Calculated properties

[rVV10] 3R graphite (C), +2% strain along [11-20], no Poisson relaxation: elastic strain energy = 11.15 meV/atom, uniaxial stress σ (positive in tension) = 19.65 GPa
[PET-OMat-S+D3(BJ) (machine-learned potential)] ordered Ba0.5Ca0.5As [No. 187], ε_[1-100] = +2%, uniaxial: elastic strain energy = 1.588 meV/atom, uniaxial stress σ (positive in tension) = 0.893 GPa
[r²SCAN] HgZn4SSe4 [R3m], -0.5% biaxial strain in the (10-10) plane: elastic strain energy = 0.396 meV/atom, mean biaxial stress (tension positive) = -0.549 GPa
[r²SCAN] InCdGaF6 [P312], +3.6% biaxial strain in the (0001) plane: elastic strain energy = 12.02 meV/atom, mean biaxial stress (tension positive) = 3.245 GPa
[WC] As4Be2GeSn [No. 82], +2% biaxial strain parallel to (001): elastic strain energy = 6.165 meV/atom, mean biaxial stress (tension positive) = 2.356 GPa
[GGA-PBEsol] Zn2SSe [P3m1], +1% biaxial strain in the (0001) plane: elastic strain energy = 1.593 meV/atom, mean biaxial stress (tension positive) = 1.389 GPa
[GGA-PBEsol] CuCdAlS3 [Cm], -2% biaxial strain in the (001) plane: elastic strain energy = 5.027 meV/atom, mean biaxial stress (tension positive) = -2.011 GPa
[rigid-ion Morse (force field)] Mg2SiO4 [P-3m1], +1.2% uniaxial strain along [1-100]: elastic strain energy = 0.469 meV/atom, uniaxial stress σ (positive in tension) = 1.138 GPa
[GFN1-xTB (tight binding)] NTi, -2% biaxial strain parallel to (111): elastic strain energy = 8.667 meV/atom, mean biaxial stress (tension positive) = -8.262 GPa
[PET-MAD-S 1.6 (machine-learned potential)] Cu2Sn2Sr [No. 12], ε_[001] = -1%, uniaxial: elastic strain energy = 0.696 meV/atom, uniaxial stress σ (positive in tension) = -0.991 GPa
[PET-OMat-S (machine-learned potential)] AlCdInSe3Te [No. 1], +3.6% strain along [100], no Poisson relaxation: elastic strain energy = 4.664 meV/atom, uniaxial stress σ (positive in tension) = 1.355 GPa
[rVV10] CdPb3SSe3 [No. 44], +1% biaxial strain parallel to (001), zero out-of-plane strain: elastic strain energy = 2.263 meV/atom, mean biaxial stress (tension positive) = 1.253 GPa
[GGA-PBEsol] 27R-CSi, ε_[1-100] = +1.5%, uniaxial: elastic strain energy = 3.330 meV/atom, uniaxial stress σ (positive in tension) = 6.864 GPa
[DFT-LDA] PNO [Cc], +3% biaxial strain in the (001) plane, other dimensions held: elastic strain energy = 6.655 meV/atom, mean biaxial stress (tension positive) = 2.862 GPa
[EAM (force field)] bcc Ta, -0.5% biaxial strain parallel to (111): elastic strain energy = 0.886 meV/atom, mean biaxial stress (tension positive) = -1.574 GPa
[PET-OMAD-S (machine-learned potential)] fluorite-type AuIn2, ε_[111] = -0.8%, uniaxial: elastic strain energy = 0.230 meV/atom, uniaxial stress σ (positive in tension) = -0.398 GPa
[MACE-MPA-0 (machine-learned potential)] Sc3GeSe2 [Immm], -3% uniaxial strain along [100]: elastic strain energy = 6.085 meV/atom, uniaxial stress σ (positive in tension) = -3.150 GPa
[DFT-LDA] 2H-Se2W [No. 194], ε_[0001] = -1%, uniaxial: elastic strain energy = 0.411 meV/atom, uniaxial stress σ (positive in tension) = -0.576 GPa
[BEEF-vdW] GeSeSnTe [No. 160], -1.5% biaxial strain parallel to (0001): elastic strain energy = 2.711 meV/atom, mean biaxial stress (tension positive) = -0.944 GPa
[MEAM (force field)] B19 PtV, ε_[010] = -0.8%, uniaxial: elastic strain energy = 1.394 meV/atom, uniaxial stress σ (positive in tension) = -3.671 GPa
[r²SCAN] orthorhombic Ba2In2O5, +2% biaxial strain parallel to (001), zero out-of-plane strain: elastic strain energy = 9.875 meV/atom, mean biaxial stress (tension positive) = 4.423 GPa
[MACE-MPA-0 (machine-learned potential)] AlIrMnTa [No. 216], ε_[111] = +0.75%, uniaxial: elastic strain energy = 0.770 meV/atom, uniaxial stress σ (positive in tension) = 2.292 GPa
[r²SCAN] ordered Si0.5Sn0.5 [No. 51], +2.4% biaxial strain parallel to (001): elastic strain energy = 10.06 meV/atom, mean biaxial stress (tension positive) = 2.432 GPa
[r²SCAN+rVV10] chalcopyrite CuInSe2 [I-42d], +2.4% biaxial strain in the (110) plane, other dimensions held: elastic strain energy = 12.09 meV/atom, mean biaxial stress (tension positive) = 3.176 GPa